DFT (LDA) gives In substituting for Al (site 5 of 6) in Al2AsP (space group P3m1) (1 in 18) a cell parameter a of 3.933 Å, a c-axis length of 19.28 Å, a ⟨d⟩ from the doped site to its 4 NNs of 2.564 Å and a relative change in volume per atom of 1.105 %.

DFT-PBE gives tantalum-site molybdenum (Mo(Ta)) (site 3 of 3) in Ta₅NbC₆ (space group P2/m) (1 in 10) a cell parameter a of 5.476 Å, a unit cell dimension b of 3.162 Å, a c-axis length of 7.746 Å, a ⟨d⟩ from the doped site to its 6 NNs of 2.242 Å and a relative change in volume per atom of -0.539 %.

DFT-PBE gives LiPt₂Sn (space group P6₃/mmc) a cell parameter a of 4.511 Å and a c-axis length of 8.202 Å.

PBE+D3(BJ) gives sulfur-site nitrogen (N(S)) in MoSSe (space group P3̄m1) (1 in 8) a cell parameter a of 3.201 Å, a c-axis length of 12.37 Å, a ⟨d⟩ from the doped site to its 3 NNs of 1.996 Å and a relative change in volume per atom of -1.127 %.

DFT-PBE predicts that Ti3Se2O4 (space group C2) has a cell parameter a of 5.914 Å, a unit cell dimension b of 11.40 Å and a c-axis length of 6.768 Å.

PBE+D3(BJ) predicts that sulfur-site phosphorus (P(S)) in 2H-tin(IV) sulfide (space group P3̄m1) (under +1.6% of biaxial strain in the (0001) plane, 1 in 18) has a cell parameter a of 3.728 Å, a c-axis length of 5.514 Å, a ⟨d⟩ from the doped site to its 3 NNs of 2.606 Å and a relative change in volume per atom of -3.535 %.

r2SCAN+D3(BJ) predicts that tin-site antimony (Sb(Sn)) in TaSnS₃Se (space group Pm) (1 in 4) has a cell parameter a of 5.882 Å, a unit cell dimension b of 3.606 Å, a c-axis length of 6.547 Å, a ⟨d⟩ from the doped site to its 6 NNs of 2.668 Å and a relative change in volume per atom of 0.476 %.

DFT-r2SCAN gives CdHg2Zn2Te5 (space group Imm2) a cell parameter a of 4.504 Å, a unit cell dimension b of 4.508 Å, a c-axis length of 32.09 Å, a theoretical density of 6.538 g/cc, a mean nearest-neighbor separation of 2.750 Å and a minimum distance between any two atoms of 2.673 Å.

DFT-PBEsol predicts that Sc2InAl2N5 (space group Imm2) has a cell parameter a of 3.061 Å, a unit cell dimension b of 4.418 Å, a c-axis length of 15.35 Å, a theoretical density of 5.259 g/cc, a mean nearest-neighbor separation of 2.112 Å and an average bond length from Al to its 6 closest atoms of 2.119 Å.

DFT-PBEsol predicts that arsenic-site phosphorus (P(As)) in SrAgNiAs₂ (space group I4̄m2) (under +2% of biaxial strain in the (001) plane, 10% P) has a cell parameter a of 4.340 Å, a c-axis length of 10.25 Å, a ⟨d⟩ from the doped site to its 5 NNs of 2.379 Å and a relative change in volume per atom of -0.876 %.

rev-vdW-DF2 predicts that sulfur-site nitrogen (N(S)) in TaMoSSe₃ (space group P3m1) (1 in 4) has a cell parameter a of 3.331 Å, a c-axis length of 12.75 Å, a ⟨d⟩ from the doped site to its 3 NNs of 2.016 Å and a relative change in volume per atom of -0.930 %.

DFT (LDA) predicts that nitrogen-site oxygen (O(N)) (site 3 of 4) in Hf₅Zr₂N₇ (space group Immm) (14.3% O) has a cell parameter a of 3.163 Å, a unit cell dimension b of 4.478 Å, a c-axis length of 22.24 Å, a ⟨d⟩ from the doped site to its 6 NNs of 2.274 Å and a relative change in volume per atom of -0.120 %.

DFT-PBEsol gives nitrogen-site oxygen (O(N)) (site 2 of 2) in delta-molybdenum mononitride (space group P6₃mc) (1 in 16) a cell parameter a of 5.673 Å, a c-axis length of 5.639 Å, a ⟨d⟩ from the doped site to its 6 NNs of 2.219 Å and a relative change in volume per atom of 0.164 %.

DFT-PBEsol gives xenotime-type scandium orthophosphate a cell parameter a of 6.585 Å, a c-axis length of 5.787 Å, a theoretical density of 3.704 g/cc, a mean nearest-neighbor separation of 1.646 Å and an average bond length from P to its 4 closest atoms of 1.545 Å. As measured, it has a = 6.589, c = 5.806 Å (pretulite) and a density of 3.7 g/cm³ (tetragonal).

DFT-PBEsol predicts that calcium-site silver (Ag(Ca)) in SrCaAsI (space group Pmm2) (under +1% of biaxial strain in the (001) plane (on the ordered crystal's own axes), 25% Ag) has a cell parameter a of 4.880 Å, a unit cell dimension b of 4.957 Å, a c-axis length of 7.088 Å, a ⟨d⟩ from the doped site to its 2 NNs of 2.450 Å and a relative change in volume per atom of -1.178 %.

DFT-PBEsol predicts that WN (space group P63/mmc) has a cell parameter a of 2.832 Å and a c-axis length of 11.49 Å.